Simulation summary

Mn5(PO4)2(P2O7)2 [P21/c]
functional: r2SCAN+U
DOS at the Fermi level: 0.11 per eV per atom